DFT results

1. Mn at the Σ13 (431)[-111] symmetric tilt grain boundary in fcc Cu, substituting on the most open Cu site, one solute atom per 0.98 nm²: DFT (r2SCAN) (remark: this method missed its lab check) segregation energy from a substitutional site in bulk Cu (negative if bound) -0.43 eV